DFT results

With PBEsol + Landauer transport, we obtain for Cl at the Σ = 5 (310)[001] symmetric tilt grain boundary in bcc Mo (substituting for Mo, 3.19 solute atoms per nm²) (remark: the same calculation in r2SCAN missed its lab check on pure metals' clean boundaries; may not be converged) a solute-induced increase in specific grain boundary resistance of 0.221 fΩ m², an AR of 0.859 fΩ m², a mean electron reflectivity of 52.1 % and a specific Landauer conductance (per unit area) of 0.6066 ×10¹⁵ S/m².
With PBEsol + Landauer transport, we obtain for Cu at the (11-23)[1-100] symmetric tilt grain boundary in hcp Ru (substituting for Ru, 3.63 solute atoms per nm²) (remark: the same calculation in r2SCAN missed its lab check on pure metals' clean boundaries; may not be converged) a solute-induced increase in specific grain boundary resistance of -0.020 fΩ m², an AR of 0.628 fΩ m², a mean electron reflectivity of 52.1 % and a specific Landauer conductance (per unit area) of 0.8297 ×10¹⁵ S/m².